Computed values

| Crystal | Space group | System | Theory | Remark | Result |
|---|---|---|---|---|---|
| CaRuGa₂ | R3̄m, no. 166 | - | r²SCAN+rVV10 | - | DOS near EF (about ±0.4 eV) 0.454 states/eV per atom |
| Sr₂Pt₄Si₃ | C2, no. 5 | neutral Pt antisite on the Si site (5-fold site), 36-site supercell | r2SCAN | - | DOS near EF (about ±0.4 eV) 0.468 states/eV per atom |
| Hf₇TaC₆N₂ | Cm, no. 8 | neutral Hf vacancy defect (site 1 of 7), 48-site supercell | HISS | - | DOS near EF (about ±0.4 eV) 0.125 states/eV per atom |
| Mg₂La₈In | C2/m, no. 12 | - | r²SCAN+SOC | - | DOS near EF (about ±0.4 eV) 1.076 states/eV per atom |
| LaYAl₂ | Fm3̄m, no. 225 | neutral Y antisite on the La site, 32-site supercell | AM05 | - | DOS near EF (about ±0.4 eV) 0.488 states/eV per atom |
| TaVW₄ | P4/mmm, no. 123 | neutral W vacancy defect (next to 4 Ta, 1 V and 9 W), 24-site supercell | MVS | - | DOS near EF (about ±0.4 eV) 0.614 states/eV per atom |
| Ti2Mo3 | R-3m | V substituting for Mo (8-fold site), 1 in 21 | HSE06 | - | DOS near EF (about ±0.4 eV) 0.763 states/eV per atom; spin polarization P close to the Fermi level -1.94 %; maximum atom-resolved spin moment 2.179 Bohr magnetons |
| Ti₃Sn | Pm3̄m, no. 221 | Ca replacing Sn, substituted fraction x = 1/8 | PBEsol | - | DOS near EF (about ±0.4 eV) 1.383 states/eV per atom |
| Mg₂Ni₃In₃ | P6₃/mcm, no. 193 | Si replacing In, substituted fraction x = 1/12 | r2SCAN | - | DOS near EF (about ±0.4 eV) 0.369 states/eV per atom |
| L12 VPd₃ | - | Mo replacing vanadium, substituted fraction x = 1/8 | r2SCAN | - | DOS near EF (about ±0.4 eV) 0.806 states/eV per atom; spin polarization P close to the Fermi level 56.45 %; net μ_spin per cell 11.65 Bohr magnetons; maximum atom-resolved spin moment 1.880 Bohr magnetons |
| TiHf₂C₂N | P3m1, no. 156 | neutral Ti vacancy defect, 24-site supercell | r2SCAN | - | DOS near EF (about ±0.4 eV) 0.211 states/eV per atom |
| V₂Ir₃Al | P4/mmm, no. 123 | Sn replacing Al, substituted fraction x = 1/4 | PBEsol | - | DOS near EF (about ±0.4 eV) 0.792 states/eV per atom |
| HfTi3Ge2Si6 | C2 | neutral Si vacancy (next to 4 Ge, 1 Hf, 5 Si and 4 Ti), 36-atom cell | PBEsol | - | DOS near EF (about ±0.4 eV) 0.438 states/eV per atom |
| Ba₂AgIn₇ | P4̄m2, no. 115 | - | HSEsol | - | DOS near EF (about ±0.4 eV) 0.326 states/eV per atom |
| CaNi4O8 | R-3m | Sb substituting for Ni (site 2 of 2), 1 in 8 | HSE06 | - | DOS near EF (about ±0.4 eV) 0.000 states/eV per atom; net μ_spin per cell 5 Bohr magnetons; maximum atom-resolved spin moment 1.741 Bohr magnetons |
| Zr₆NO | R3̄, no. 148 | As replacing N, substituted fraction x = 1/4 | LDA | - | DOS near EF (about ±0.4 eV) 0.713 states/eV per atom |
| Pd₂Al | Pnma, no. 62 | Fe replacing Pd (site 2 of 2), substituted fraction x = 1/16 | PBEsol | - | DOS near EF (about ±0.4 eV) 0.440 states/eV per atom; spin polarization P close to the Fermi level -20.48 %; net μ_spin per cell 2.907 Bohr magnetons; maximum atom-resolved spin moment 2.640 Bohr magnetons |
| V₂Ru₄GaSi | P4₂/mmc, no. 131 | - | LDA (VWN) | - | DOS near EF (about ±0.4 eV) 0.697 states/eV per atom; maximum atom-resolved spin moment 0.000 Bohr magnetons |
| Zr2TaRh | P4/mmm | W substituting for Ta, 1 in 8 | BEEF-vdW | - | DOS near EF (about ±0.4 eV) 0.859 states/eV per atom |
| IrSn₂ | Fm3̄m, no. 225 | Be replacing Sn, dopant: Be, 3.12% | r²SCAN+SOC | - | DOS near EF (about ±0.4 eV) 0.440 states/eV per atom |
| Ti₅In₆ | C2/m, no. 12 | Nb replacing Ti (site 2 of 3), substituted fraction x = 1/15 | PBEsol | - | DOS near EF (about ±0.4 eV) 0.856 states/eV per atom |
| Nb₃Te₄ | P6₃/m, no. 176 | Br replacing Te (6-fold site), substituted fraction x = 1/16 | MS0 | - | DOS near EF (about ±0.4 eV) 0.387 states/eV per atom |
| Y5Ni2Sn | Fmmm | neutral Sn vacancy, 32-atom cell | r2SCAN | - | DOS near EF (about ±0.4 eV) 0.966 states/eV per atom |
| Hf₂ZrC₂ | R3̄m, no. 166 | - | rev-vdW-DF2 | - | DOS near EF (about ±0.4 eV) 0.471 states/eV per atom |
| LaTiO3 | R-3c | Cl substituting for O, 1 in 18 | LDA | - | DOS near EF (about ±0.4 eV) 0.511 states/eV per atom |
| Ag₅Se₄ | I4/m, no. 87 | Cu replacing Ag (6-fold site), substituted fraction x = 1/15 | optPBE-vdW | - | DOS near EF (about ±0.4 eV) 0.479 states/eV per atom |
| Ca₁₀LiIn | P1̄, no. 2 | - | r2SCAN | doubtful | DOS near EF (about ±0.4 eV) 1.004 states/eV per atom |
| MnCo5Al4 | P4/mmm | - | PBEsol | - | DOS near EF (about ±0.4 eV) 0.556 states/eV per atom; spin polarization P close to the Fermi level 40.34 %; maximum atom-resolved spin moment 2.638 Bohr magnetons |
| Ge₂MnTe₄ | R3̄m, no. 166 | Sn replacing Mn, substituted fraction x = 1/4 | rVV10 | - | DOS near EF (about ±0.4 eV) 0.399 states/eV per atom; spin polarization P close to the Fermi level 13.65 %; net μ_spin per cell 8.53 Bohr magnetons; maximum atom-resolved spin moment 3.249 Bohr magnetons |
| Pt₄Pd₅In₄ | P1̄, no. 2 | - | HSE06 | - | DOS near EF (about ±0.4 eV) 0.319 states/eV per atom |
| Rh₂Pt | Pnma, no. 62 | - | r2SCAN | - | DOS near EF (about ±0.4 eV) 1.499 states/eV per atom |
| MnAl | Pm3̄m, no. 221 | Ni replacing Mn, substituted fraction x = 1/16 | rev-vdW-DF2 | - | DOS near EF (about ±0.4 eV) 1.088 states/eV per atom; spin polarization P close to the Fermi level -52.51 %; net μ_spin per cell 29.6 Bohr magnetons; maximum atom-resolved spin moment 2.409 Bohr magnetons |